BiKF4 in No. 166; r2SCAN; a: 4.134 angstrom; length of lattice vector c: 20.74 angstrom; volumetric mass density: 5.258 g/cc; mean NN distance: 2.378 angstrom
ZrSnS$_4$, 2D form, in-plane uniaxial ε = +3%, ⊥ shortest lattice translation, other dimensions kept constant; HSE06@PBE; electron affinity (EA): 6.1 eV
α-CoSO$_4$; PBE; maximum site-projected spin moment: 2.488 Bohr magnetons [experiment: ordered moment 3.3 μB (α, for Co, 4.2 K)]
Cu2Cd3P10 in R3m, -0.5% uniaxial strain along [1-100]; WC; direction-averaged hole mass m$_h$ (harmonic mean): 0.304 m_e